Simulation summary

hafnium cobalt germanide Hf₂Co₃Ge, (101̄0)-cut slab, about 9 Å thick (on the ordered crystal's own axes), with Mn for the outermost Co; PBEsol; E_vac − E_F 4.14 eV
HfZr₂Fe₂Co₇ intermetallic [C2]; PET-OMat-S (machine-learned potential); K_0 136 GPa
ZrSn4S10 [C2/m], sheet, 1 layer; LDA; electron band mass 0.86 m_0
Ni₃Cu intermetallic [Cmmm]; r2SCAN; density of states within about 0.4 eV of the Fermi energy 1.042 states/eV per atom; spin polarization ratio near the Fermi energy -67.54 %; maximum local spin moment 0.702 μB
Cs₄OBr₂ [I4/mmm]; r2SCAN; calculated energy band gap 0.96 eV
CoGe [Pnma], (100) surface, 13.4 Å film; r2SCAN+rVV10 (remark: doubtful: the cells may be in different spin or electronic states, so their differences needn't come from the stated change); net magnetization 0.50 Bohr magnetons per atom
Mo₂RhNi intermetallic [I4/mmm], (100) surface plane, 5.6 Å film; LDA; E_vac − E_F 4.74 eV
titanium telluride TiTe₄ [P4/mcc]; r2SCAN; cell volume per atom 30.3 Å^3/atom
Hf₂CN [P4/nmm], (100) surface plane, 4.8 Å film; HSE06; density of states within about 0.2 eV of the Fermi energy 0.345 states/eV per atom
ZrNb₂Mo intermetallic [P4/mmm], (110) surface plane, 4.6 Å film; PBEsol; E_vac − E_F 4.31 eV
copper gallium germanide CuGaGe [F4̄3m], cadmium-on-gallium substitution, 1 in 8; SG4; density of states within about 0.4 eV of the Fermi energy 0.346 states/eV per atom
TiNb2Pt [P42/mmc], neutral Ti vacancy, 32-atom cell, from the pure elements; PET-OMat-S (machine-learned potential); E_f 2.62 eV
MgYAl₄ intermetallic [Immm], (100) surface plane, 6.7 Å film; r2SCAN+rVV10; calculated energy band gap 0.00 eV
CsC₂N₅ [C2/c]; r2SCAN; a-axis lattice constant 8.424 Å; lattice parameter b 11.10 Å; length of lattice vector c 6.902 Å; mass density 2.719 g cm⁻³; average nearest-neighbor distance 1.524 Å; β (conventional cell) 120.7 °
Mg₅Ag₆Al intermetallic [C2/m], neutral vacant magnesium site (site 1 of 3), 24-atom cell; r2SCAN; density of states within about 0.4 eV of the Fermi energy 0.259 states/eV per atom
Ca2Mg3Ir [P63/mmc], La substituting for Ca, 1 in 12; r2SCAN+D3(BJ)-ATM+SOC (remark: doubtful: it includes the strain energy of another functional's geometry); substitutional energy -0.20 eV
Mn₄Co₄Si₃Ge [Pm]; PBEsol; ΔE_f -0.42 eV/atom
hafnium zirconium nitride Hf₂Zr₂N₃ [P1̄], neutral vacant nitrogen site (next to 2 Hf and 4 Zr), 28-atom cell, from the pure elements; r2SCAN; E_f 3.87 eV
ScZrSnC [P63mc], (11-20) surface, 6.7 Å film; PET-OMAD-S (machine-learned potential); surface energy per unit area 1.78 J/m2
yttrium bismuth oxide YBiO₃ [R3̄], (0001) surface plane, 9.8 Å film; MS0; surface energy per unit area 0.87 J/m2
calcium bismuth iodide Ca₂BiI [R3̄m], neutral vacant iodine site, 28-atom cell, from the pure elements; r2SCAN; E_f 3.94 eV
Co₂ZnSn₄ intermetallic [R3̄m], (101̄1) surface plane, 10.8 Å film; r2SCAN; average nearest-neighbor distance 2.540 Å; film thickness (nucleus to nucleus) 9.685 Å; separation of the closest pair of atoms 2.458 Å
Pt₃Ni₅ intermetallic [Cmmm], neutral oxygen at an interstitial site, 32-atom cell; optPBE-vdW; density of states within about 0.4 eV of the Fermi energy 1.543 states/eV per atom; spin polarization ratio near the Fermi energy -36.24 %; maximum local spin moment 0.661 μB
MoNi₃ intermetallic [P6₃/mmc]; LDA; density of states within about 0.4 eV of the Fermi energy 1.088 states/eV per atom
Sc2SeS [R3m], (11-20) surface, 7.3 Å film; PBEsol; density of states within about 0.2 eV of the Fermi energy 0.655 states/eV per atom
Sn₃Ge₃Si₄ [Cm], arsenic-on-germanium substitution (next to 1 Ge, 1 Si and 2 Sn), 1 in 9; LDA (remark: doubtful: it includes the strain energy of another functional's geometry); substitutional energy 0.44 eV
hafnium tin platinum selenide HfSnPt₂Se₈ [P2/m], chromium-on-platinum substitution (site 2 of 2), 1 in 4; LDA (remark: doubtful: it includes the strain energy of another functional's geometry); substitutional energy 0.06 eV
TiRuFeGe [F-43m], (110) surface, 8.3 Å film; PBEsol; E_vac − E_F 4.43 eV
calcium ruthenium cobalt arsenide CaRuCoAs₂ [I4̄m2]; OFR2 (remark: doubtful: it includes the strain energy of another functional's geometry); ΔE_f -0.61 eV/atom
Ca2CoNi3P4 [P-4m2], neutral Ca vacancy, 40-atom cell; PBEsol; density of states within about 0.4 eV of the Fermi energy 0.591 states/eV per atom; spin polarization ratio near the Fermi energy -6.17 %; maximum local spin moment 0.618 μB
TiMo₂Al₂ intermetallic [P4/mbm], neutral vacant aluminum site, 30-atom cell, from the pure elements; HSE06 (remark: doubtful: it includes the strain energy of another functional's geometry); E_f 3.78 eV
Ca₂Pt₃Cu intermetallic [R3̄m], neutral calcium antisite on the platinum site, 24-atom cell; LDA; density of states within about 0.4 eV of the Fermi energy 0.435 states/eV per atom